First-principles data

At the TASK level, Ag2SiTe3 in Cc, #9 shows a calculated minimum direct band gap of 1.110 eV.
At the optPBE-vdW level, WU2 in I4/mmm, #139 shows an enthalpy of formation of 0.18 eV per atom.
According to GFN1-xTB (tight binding), Nb3Se4 in P6_3/m, #176 has an elastic modulus C33 of 88.51 GPa, an elastic modulus C44 of 41.25 GPa, a Poisson's ratio (Voigt–Reuss–Hill average) of 0.219, a longitudinal acoustic velocity (polycrystalline average) of 3.440 km s⁻¹, an isotropic aggregate VS of 2.063 km s⁻¹ and an elastic Debye temperature θD of 248.8 K.
According to PBEsol, Cu3Co2PtNi2 in Fmmm has a calculated density of 11.25 g/cm^3, an avg. NN distance rNN of 2.510 Å, an a of 7.034 Å, a unit-cell edge length b of 7.166 Å, a c lattice constant of 7.273 Å and an average nearest-neighbor distance at the 12-coordinate Cu site of 2.531 Å.
According to r2SCAN, ordered MnRu2Sb0.25As0.75 in Pm-3m, #221 (-0.75% uniaxial strain parallel to [001]) has a density of states within about 0.4 eV of the Fermi energy of 0.516 states/eV per atom, a spin polarization around the Fermi energy of 88.29 %, a largest single-site spin moment (m_max) of 3.719 μB, an energy relative to the unstrained structure of 0.635 meV per atom and a uniaxial stress (+ tensile, − compressive) of -1.901 GPa.
At the OFR2 level, NiCoAs in P4/nmm, #129 shows a density of states within about 0.2 eV of the Fermi energy of 0.332 states/eV per atom and an energy relative to the P-62m phase of -76.09 meV per atom.
At the PBEsol level, PtNi in Pmmn (+1% uniaxial strain along [001]) shows a distance from platinum to the furthest atom in its first coordination sphere of 2.778 Å and a mean ε_trans of -0.382 %.
According to rev-vdW-DF2, C6H2Br2N2O in P212121 (at 1 GPa) has an average electron effective mass of 3.99 m0.